Simulation summary

## Ta2ZrMoC4 (space group Pmmm)
HISS results
DOS within ~0.2 eV of EF: 0.251 states/eV per atom

## trigonal ordered Zr0.5Hf0.5S1.5Te0.5 (space group No. 156), -1% (0001) biaxial strain
OFR2 results
DOS within ~0.2 eV of EF: 0.248 states/eV per atom